Computed values

AlN, O-vacancy pair (ON–VN), q = -1, point group Cs | PBEsol at r2SCAN's lattice | average O–Al bond length over 2 bonds to the defect O: 1.828 Å